{"compound": "YAuBi2", "space_group": "P4/mmm, tetragonal", "system": "Pb-for-Bi substitution, 1 in 16", "method": "BEEF-vdW", "density of states within about 0.4 eV of the Fermi level [states/eV per atom]": 0.491}
{"compound": "HfMn2Pt9", "space_group": "P4/mmm, tetragonal", "system": "neutral vacancy on the Pt sublattice (site 2 of 4), 24-atom cell", "method": "r2SCAN+rVV10", "density of states within about 0.4 eV of the Fermi level [states/eV per atom]": 0.633, "spin polarisation near the Fermi level [%]": 18.20, "net spin moment of the cell [μB]": 17.43, "largest spin moment on one atom [μB]": 4.229}
{"compound": "IrCo3Si2", "space_group": "Pmc21", "system": "neutral Si-on-Co antisite (next to 4 Co, 4 Ir and 5 Si), 24-atom cell", "method": "SOGGA", "density of states within about 0.4 eV of the Fermi level [states/eV per atom]": 0.728, "spin polarisation near the Fermi level [%]": -21.40, "net spin moment of the cell [μB]": 4.832, "largest spin moment on one atom [μB]": 1.101}
{"compound": "MgTaRu2", "space_group": "Fm-3m", "method": "DFT (r2SCAN)", "density of states within about 0.4 eV of the Fermi level [states/eV per atom]": 0.700}
{"compound": "Rh4NiSi2", "space_group": "R-3m, rhombohedral", "system": "Ge-for-Si substitution, 1 in 8", "method": "hybrid DFT (HSE06)", "density of states within about 0.4 eV of the Fermi level [states/eV per atom]": 0.510}
{"compound": "Ti10Sn7", "space_group": "P-31m", "system": "Hf substituting for Ti (14-fold site), 1 in 20", "method": "hybrid DFT (HSE06)", "density of states within about 0.4 eV of the Fermi level [states/eV per atom]": 0.596}
{"compound": "Sr4Zn2AlSi5", "space_group": "P-6m2, hexagonal", "system": "neutral vacancy on the Si sublattice (site 2 of 4), 36-atom cell", "method": "DFT (PBEsol)", "density of states within about 0.4 eV of the Fermi level [states/eV per atom]": 0.360}
{"compound": "VPt2Se4Te2", "space_group": "C2/m, monoclinic", "method": "MGGAC", "density of states within about 0.4 eV of the Fermi level [states/eV per atom]": 0.307, "spin polarisation near the Fermi level [%]": 29.52, "largest spin moment on one atom [μB]": 1.829}
{"compound": "ScZrFeGe2", "space_group": "C2/m, monoclinic", "method": "DFT (PBEsol)", "density of states within about 0.4 eV of the Fermi level [states/eV per atom]": 0.736}
{"compound": "Pt2B", "space_group": "P6_3/mmc, hexagonal", "method": "DFT (r2SCAN)", "density of states within about 0.4 eV of the Fermi level [states/eV per atom]": 0.487}
{"compound": "NbFeNiGa", "space_group": "F-43m, cubic", "system": "neutral Nb on the Fe site, 32-atom cell", "method": "DFT (PBEsol)", "remark": "doubtful", "density of states within about 0.4 eV of the Fermi level [states/eV per atom]": 0.820, "spin polarisation near the Fermi level [%]": -3.97, "net spin moment of the cell [μB]": 6.017, "largest spin moment on one atom [μB]": 1.185}
{"compound": "Ca2MgInO", "space_group": "P4/mmm, tetragonal", "method": "hybrid DFT (HSE06)", "density of states within about 0.4 eV of the Fermi level [states/eV per atom]": 0.223}
{"compound": "Zr4IrGa", "space_group": "P4/mcc, tetragonal", "system": "neutral Zr on the Ir site, 24-atom cell", "method": "AM05", "density of states within about 0.4 eV of the Fermi level [states/eV per atom]": 1.165}
{"compound": "La6NiSn2", "space_group": "P31m, trigonal", "method": "r2SCAN+SOC", "remark": "doubtful: the cell's symmetry or starting geometry may have kept it from a lower structure", "density of states within about 0.4 eV of the Fermi level [states/eV per atom]": 1.088}
{"compound": "beta-MgAgSb", "space_group": "P4/nmm", "method": "r2SCAN+D3(BJ)", "density of states within about 0.4 eV of the Fermi level [states/eV per atom]": 0.121}
{"compound": "A15 V3Co", "system": "Re-for-Co substitution, 1 in 8", "method": "DFT (PBEsol)", "density of states within about 0.4 eV of the Fermi level [states/eV per atom]": 0.979}
{"compound": "MgCu3Zn9", "space_group": "P-1, triclinic", "system": "neutral vacancy on the Zn sublattice (14-fold site), 26-atom cell", "method": "r2SCAN+D3(BJ)", "density of states within about 0.4 eV of the Fermi level [states/eV per atom]": 0.207}
{"compound": "Ba3FeC4", "space_group": "P-1, triclinic", "method": "DFT (r2SCAN)", "density of states within about 0.4 eV of the Fermi level [states/eV per atom]": 0.369, "spin polarisation near the Fermi level [%]": -18.05, "largest spin moment on one atom [μB]": 1.737}
{"compound": "BaCaSc8Ga10", "space_group": "I4/mmm, tetragonal", "method": "DFT (r2SCAN)", "density of states within about 0.4 eV of the Fermi level [states/eV per atom]": 0.532, "energy of mixing from CaSc4Ga5 and BaSc4Ga5 in the P4/mmm structure [meV/atom]": 11.93}
{"compound": "Mg3YCu8", "space_group": "P1, triclinic", "method": "hybrid DFT (HSE06)", "density of states within about 0.4 eV of the Fermi level [states/eV per atom]": 0.384}
{"compound": "HfRh4Ga3", "space_group": "P4/mmm, tetragonal", "method": "DFT (PBEsol)", "density of states within about 0.4 eV of the Fermi level [states/eV per atom]": 0.362}
{"compound": "SrCaIr2Si2", "space_group": "P4mm, tetragonal", "system": "Co-for-Ir substitution, 1 in 8", "method": "r2SCAN+rVV10", "density of states within about 0.4 eV of the Fermi level [states/eV per atom]": 0.446}
{"compound": "YCu3Ga2", "space_group": "P6_3/mmc, hexagonal", "method": "DFT (r2SCAN)", "density of states within about 0.4 eV of the Fermi level [states/eV per atom]": 0.403}
{"compound": "fcc Ir", "method": "SCAN", "density of states within about 0.4 eV of the Fermi level [states/eV per atom]": 0.792}